When MgCdZn4Te6 (space group P3m1) is calculated with r²SCAN (remark: without LO-TO splitting), the highest phonon wavenumber at q = 0 (without LO–TO splitting) is 285 cm⁻¹.
We ran PBEsol on Li5NBr2 (space group Immm) (remark: without LO-TO splitting) and found that its highest phonon wavenumber at q = 0 (without LO–TO splitting) is 663 cm⁻¹.
When WPt5 (space group P-62m) (at 6 GPa) is calculated with EAM (force field) (remark: without LO-TO splitting), the highest phonon wavenumber at q = 0 (without LO–TO splitting) is 159 cm⁻¹.
When Lu2Se3 (space group C2/m) is calculated with PBEsol (remark: without LO-TO splitting), the highest phonon wavenumber at q = 0 (without LO–TO splitting) is 199 cm⁻¹.
When Cs2Sb2STe2Se (space group P1) is calculated with r²SCAN (remark: without LO-TO splitting), the highest phonon wavenumber at q = 0 (without LO–TO splitting) is 337 cm⁻¹.
When Sn3Ge2S10 (space group P-3m1) (on the lattice of Sn3Ge2Se10) is calculated with r2SCAN+rVV10 (remark: doubtful: it relaxed to a cell whose proportions differ from the given one's by over 8%; without LO-TO splitting), the highest phonon wavenumber at q = 0 (without LO–TO splitting) is 344 cm⁻¹.
We ran SevenNet-l3i5 (machine-learned potential) on B2 CoGa (space group Pm-3m) (+4.5% shear strain between [001] and [110]) (remark: without LO-TO splitting) and found that its highest phonon wavenumber at q = 0 (without LO–TO splitting) is 273 cm⁻¹.
When CdLa3O (space group Pm-3m) (+1% uniaxial strain along [110]) is calculated with HSE06 (remark: without LO-TO splitting), the highest phonon wavenumber at q = 0 (without LO–TO splitting) is 338 cm⁻¹.
We ran r²SCAN on PdSb2 (space group Pnnm) (+2.4% uniaxial strain along [010], other dimensions held) (remark: without LO-TO splitting) and found that its highest phonon wavenumber at q = 0 (without LO–TO splitting) is 185 cm⁻¹.
When AgPtSb (space group F-43m) is calculated with LDA (remark: without LO-TO splitting), the highest phonon wavenumber at q = 0 (without LO–TO splitting) is 165 cm⁻¹.
We ran MACE-MPA-0 (machine-learned potential) on Si5C (space group P3m1) (at 2 GPa) (remark: without LO-TO splitting) and found that its highest phonon wavenumber at q = 0 (without LO–TO splitting) is 652 cm⁻¹.
We ran r²SCAN on Mg2Cd3S3Se2 (space group R3m) (-1.5% biaxial strain in the (0001) plane) (remark: without LO-TO splitting) and found that its highest phonon wavenumber at q = 0 (without LO–TO splitting) is 369 cm⁻¹.
When Cd2Zn3O5 (space group Cm) (+2.4% uniaxial strain along [100]) is calculated with PBEsol (remark: without LO-TO splitting), the highest phonon wavenumber at q = 0 (without LO–TO splitting) is 521 cm⁻¹.
When HgSb2Se2Cl2 (space group C2/m) (+0.8% biaxial strain in the (001) plane) is calculated with PBEsol (remark: without LO-TO splitting), the highest phonon wavenumber at q = 0 (without LO–TO splitting) is 201 cm⁻¹.
When cubic ReO3 (space group Pm-3m) (at 3 GPa) is calculated with LDA (remark: without LO-TO splitting), the highest phonon wavenumber at q = 0 (without LO–TO splitting) is 765 cm⁻¹.
We ran PBEsol on Hf2ZrAlC4 (space group Pmmm) (remark: without LO-TO splitting) and found that its highest phonon wavenumber at q = 0 (without LO–TO splitting) is 689 cm⁻¹.
When Cu2Br3Cl (space group Pm) is calculated with rVV10 (remark: without LO-TO splitting), the highest phonon wavenumber at q = 0 (without LO–TO splitting) is 258 cm⁻¹.
When PtAg2Cu3 (space group P-6m2) is calculated with HSE06 (remark: without LO-TO splitting), the highest phonon wavenumber at q = 0 (without LO–TO splitting) is 204 cm⁻¹.
We ran r2SCAN+D3(BJ) on ZrSn2S3Se3 (space group R3) (remark: without LO-TO splitting) and found that its highest phonon wavenumber at q = 0 (without LO–TO splitting) is 321 cm⁻¹.
We ran AM05 on SrRhP (space group P-6m2) (remark: without LO-TO splitting) and found that its highest phonon wavenumber at q = 0 (without LO–TO splitting) is 318 cm⁻¹.
We ran HSE06 on NaLiSn2I6 (space group R3) (remark: without LO-TO splitting) and found that its highest phonon wavenumber at q = 0 (without LO–TO splitting) is 175 cm⁻¹.
We ran r²SCAN on Cs3RbNa2P2 (space group P3m1) (remark: without LO-TO splitting) and found that its highest phonon wavenumber at q = 0 (without LO–TO splitting) is 173 cm⁻¹.
We ran r²SCAN on Mg2Sn2SSe3 (space group Pmm2) (remark: without LO-TO splitting) and found that its highest phonon wavenumber at q = 0 (without LO–TO splitting) is 243 cm⁻¹.
When Nb2WMo (space group Pmmm) is calculated with PET-OMAD-S (machine-learned potential) (remark: without LO-TO splitting), the highest phonon wavenumber at q = 0 (without LO–TO splitting) is 264 cm⁻¹.
When BaIr2Cd (space group R-3m) is calculated with HSE06 (remark: without LO-TO splitting), the highest phonon wavenumber at q = 0 (without LO–TO splitting) is 220 cm⁻¹.
When W3Mo3Al2 (space group Pmm2) is calculated with MACE-MPA-0 (machine-learned potential) (remark: without LO-TO splitting), the highest phonon wavenumber at q = 0 (without LO–TO splitting) is 335 cm⁻¹.
We ran PBEsol on Pb2HfZrO6 (space group R3) (remark: without LO-TO splitting) and found that its highest phonon wavenumber at q = 0 (without LO–TO splitting) is 641 cm⁻¹.
When HfTiCSb (space group P-6m2) is calculated with PBEsol (remark: without LO-TO splitting), the highest phonon wavenumber at q = 0 (without LO–TO splitting) is 587 cm⁻¹.
Measurements on Se (P3121) find a highest zone-centre phonon of 237 cm⁻¹ (trigonal selenium, single crystal, A1, Raman). When trigonal Se (space group P3121) is calculated with HSE06+D3 (remark: without LO-TO splitting), the highest phonon wavenumber at q = 0 (without LO–TO splitting) is 265 cm⁻¹.
When P2O2Te (space group I4/mmm) is calculated with MACE-MPA-0 (machine-learned potential) (remark: without LO-TO splitting), the highest phonon wavenumber at q = 0 (without LO–TO splitting) is 380 cm⁻¹.
We ran PBEsol on Na2K3Br5 (space group C2/m) (on the lattice of Na2Tl3Br5) (remark: without LO-TO splitting) and found that its highest phonon wavenumber at q = 0 (without LO–TO splitting) is 150 cm⁻¹.
When CsZnI3 (space group Cmc2_1) is calculated with PET-MAD-S 1.6 (machine-learned potential) (remark: without LO-TO splitting), the highest phonon wavenumber at q = 0 (without LO–TO splitting) is 200 cm⁻¹.